DFT results

With LDA, we obtain for ordered Cd0.2Zn0.8Se0.2Te0.8 (R3m, No. 160) a conduction-band effective mass of 0.06 m0. With PBEsol+D3, we obtain for BaBi2O4 (C2/m, No. 12) a conduction-band effective mass of 0.43 m0. Calculations on BeZnTeSe (Pmc2_1, No. 26) with PBEsol yield a conduction-band effective mass of 0.30 m0. Calculations on Be6Hg2MgZn3Te12 (Cm, No. 8) with r²SCAN (remark: doubtful) yield a conduction-band effective mass of 0.39 m0. Calculations on Zr2Ni2GaSb (I-42d) with PBEsol (remark: doubtful) yield a conduction-band effective mass of 0.60 m0. Calculations on Mg4SnSeS2Te2 (Pm) with PBEsol (remark: doubtful) yield a conduction-band effective mass of 0.28 m0. With PBEsol, we obtain for Ba2SrIn3Sn3H3 (R3, No. 146) (remark: doubtful) a conduction-band effective mass of 0.25 m0. Calculations on SrYCuSTe2 (Cmcm, No. 63) with MVS yield a conduction-band effective mass of 0.45 m0. Calculations on W2SeTe3 (P21/m) with TASK yield a conduction-band effective mass of 0.58 m0. Calculations on ordered In0.75Ga0.25Se0.75S0.25 (Pm, No. 6) with LDA yield a conduction-band effective mass of 0.08 m0. With r2SCAN+D3(BJ), we obtain for HfW2O8 (C2/m, No. 12) a conduction-band effective mass of 0.85 m0. With TASK, we obtain for Ca2C3 (Pnnm) a conduction-band effective mass of 0.70 m0. Calculations on CaZnSiGeN4 (I-4) with LDA yield a conduction-band effective mass of 0.29 m0. With PBEsol, we obtain for ordered ZnGe0.5Si0.5As2 (I-4, No. 82) (remark: doubtful) a conduction-band effective mass of 0.05 m0. Calculations on ordered Hf0.5Zr0.5Si0.5Ge0.5O4 (I-4m2, No. 119) with mBJ (remark: doubtful) yield a conduction-band effective mass of 2.90 m0. Calculations on Na2CdSiS4 (I-42m, No. 121) with HSEsol yield a conduction-band effective mass of 0.29 m0. Calculations on Mg2GaSbN4 (Pmc21) with optB88-vdW yield a conduction-band effective mass of 0.15 m0. With vdW-DF-cx, we obtain for Hf2TiSnS8 (P2/m, No. 10) (remark: doubtful: the gap is so narrow that the bands may be inverted) a conduction-band effective mass of 0.47 m0. Calculations on La3AlGa4SnO14 (P3, No. 143) with PBEsol yield a conduction-band effective mass of 0.42 m0. Calculations on Hf3TiNi4Ga2Bi2 (C2) with PBEsol yield a conduction-band effective mass of 0.57 m0. With LDA, we obtain for ordered Cs0.5Rb0.5NaSe0.5S0.5 (Imm2, No. 44) a conduction-band effective mass of 0.24 m0. With HSE12s, we obtain for TaMo3ReS10 (Cm) a conduction-band effective mass of 1.21 m0. Calculations on InAlS2Se (Cmc2_1, No. 36) with SCAN+rVV10 yield a conduction-band effective mass of 0.30 m0. With HSE06, we obtain for CuSnSbSe3 (P2_1/m, No. 11) a conduction-band effective mass of 0.21 m0. With HISS+SOC, we obtain for Pb2HgF6 (Immm, No. 71) a conduction-band effective mass of 0.99 m0. With HSE06, we obtain for Nb2Ir2GaSb (I-42d, No. 122) (remark: doubtful) a conduction-band effective mass of 0.28 m0. With PBEsol, we obtain for ordered Hg0.25Mg0.125Cd0.625Te (Pm, No. 6) (remark: doubtful: the gap is so narrow that the bands may be inverted) a conduction-band effective mass of 0.03 m0. With HSE06, we obtain for B4P2AsSb (R3m, No. 160) a conduction-band effective mass of 0.31 m0. Calculations on CsThS2F (P2_1/m, No. 11) with PBEsol (remark: doubtful) yield a conduction-band effective mass of 1.04 m0. Calculations on a 2D slab of La2SeF2Cl2 (R-3m, No. 166) (2-layer) with HSE06+D3 yield a conduction-band effective mass of 0.50 m0. Calculations on BeTl2GeTe4 (I-42m, No. 121) with r²SCAN yield a conduction-band effective mass of 0.63 m0. With PBEsol, we obtain for In3TaO4 (Imm2) (remark: doubtful) a conduction-band effective mass of 0.43 m0.